Simulation summary

zinc-blende aluminum arsenide, diffusion of interstitial Fe, charge state +1, unpaired electrons: 3 by RPA+ on HSE06's orbitals → migration energy for three-dimensional diffusion 0.61 eV
zircon-type ZrSiO$_4$ [I4$_1$/amd, no. 141], diffusion of interstitial Fe, charge state +3, unpaired electrons: 5 by DFT (r2SCAN) → migration barrier along [0 0 1] 0.34 eV, upper bound for the barrier height of long-range 3-D migration 1.66 eV